DFT results

Crystal	Space group	Theory	Remark	Energy of mixing from BN and AlN in the P-6m2 structure [meV/atom]
AlBN2	P-6m2	LDA	doubtful: the cell and its end members may not have kept one structure	722.8